First-principles data

Calculations on sulfur substituting for oxygen adjacent to strontium substituting for hafnium (SO–SrHf) in monoclinic HfO2 [P21/c] (charge +1, spin 1/2, on the O site with 3 Hf at a mean 2.08 Å, about C1 symmetry, nucleus: Hf with 6 O at 2.02 to 2.21 Å and 1 S at 2.49 Å, 2.49 Å from the atom with the most spin) with HSE06 hybrid DFT (remark: this charge is never the stable one) yield a local spin population from Voronoi analysis of 0.001 electrons and a Nd↑ − Nd↓ in the atom's PAW sphere of -0.002 electrons.

Calculations on selenium on a lattice site adjacent to a hydrogen interstitial defect (Se_Si–H_i) in Si (charge 0, spin 1/2, about C3v symmetry, nucleus: Se with 3 Si at 2.45 Å, part of the defect, 2.45 Å from the atom with the most spin) with r²SCAN on HSE06 geometries (remark: the cell is far too small for this state) yield a local spin population from Voronoi analysis of 0.037 electrons.

With PBEsol on HSE06 geometries, we obtain for mercury substituting for tin (HgSn) in cassiterite (SnO2) (charge +1, spin 1/2, about C2h symmetry, nucleus: Sn with 6 O at 2.03 to 2.07 Å, 2.04 Å from the atom with the most spin, mean of 2 alike) a local spin population from Voronoi analysis of 0.000 electrons.

Calculations on F on O's site next to Zr on La's site in hexagonal La2O3 [P-3m1] (charge -1, spin 1/2, on the O site with 6 La at a mean 2.73 Å, about C1 symmetry, nucleus: La with 7 O at 2.40 to 3.01 Å, 3.74 Å from the atom with the most spin) with r²SCAN on HSE06 geometries (remark: the cell is far too small for this state) yield a local spin population from Voronoi analysis of 0.107 electrons.

Calculations on P on Si's site next to a vacancy of Si in HfSiO4 [I41/amd] (charge 0, spin 1/2, about C1 symmetry, nucleus: P with 4 O at 1.54 to 1.55 Å, part of the defect, 4.4 Å from the atom with the most spin) with PBEsol on HSE06 geometries yield a local spin population from Voronoi analysis of 0.000 electrons.

With PBEsol on HSE06 geometries, we obtain for a cobalt interstitial defect (Co_i) in zinc-blende Si0.5Ge0.5 (an ordered alloy, charge +1, spin 1, about Td symmetry, nucleus: Si with 4 Ge at 2.40 to 2.44 Å and 1 Co at 2.45 Å, 2.45 Å from the atom with the most spin, mean of 4 alike) a local spin population from Voronoi analysis of 0.039 electrons.

With PBEsol on HSE06 geometries, we obtain for chromium substituting for aluminum (CrAl) in α-Al2O3 [R-3c] (charge -2, spin 5/2, about C3 symmetry, nucleus: Cr with 3 O at 2.01 Å, part of the defect and with the most spin) a local spin population from Voronoi analysis of 4.236 electrons.

Calculations on platinum substituting for silicon (PtSi) in 4H-SiC (4H polytype, charge -2, spin 1, on the hexagonal site of Si, about C3v symmetry, nucleus: Pt with 4 C at 2.09 to 2.13 Å, part of the defect and with the most spin) with DD-PBE0 on HSE06 geometries (remark: the ground state is unsure) yield a local spin population from Voronoi analysis of 0.727 electrons.

With DD-PBE0 on HSE06 geometries, we obtain for silicon substituting for gallium adjacent to a gallium monovacancy (SiGa–VGa) in GaP (charge +1, spin 3/2, about Cs symmetry, nucleus: P with 4 Ga at 2.36 to 2.37 Å, 6.7 Å from the atom with the most spin, mean of 2 alike) (remark: the ground state is unsure) a local spin population from Voronoi analysis of 0.048 electrons.

With r²SCAN on HSE06 geometries, we obtain for germanium substituting for silicon adjacent to hafnium substituting for silicon (GeSi–HfSi) in alpha-quartz SiO2 [P3221] (charge -1, spin 1/2, about C1 symmetry, nucleus: Hf with 5 O at 1.92 to 2.55 Å, part of the defect, 3.14 Å from the atom with the most spin) (remark: a lower, rearranged state exists) a local spin population from Voronoi analysis of 0.002 electrons.

With r²SCAN on HSE06 geometries, we obtain for C on N's site next to C on N's site in wurtzite AlN [P63mc] (charge +3, spin 1/2, about Cs symmetry, nucleus: C with 1 C at 1.34 Å and 4 Al at 1.93 to 2.30 Å, part of the defect, 1.34 Å from the atom with the most spin) a local spin population from Voronoi analysis of 0.285 electrons.

With r²SCAN on HSE06 geometries, we obtain for cadmium substituting for germanium (CdGe) in rutile GeO2 [P42/mnm] (charge 0, spin 1, about D2h symmetry, nucleus: Cd with 6 O at 2.04 to 2.06 Å, part of the defect and with the most spin) a local spin population from Voronoi analysis of 0.320 electrons.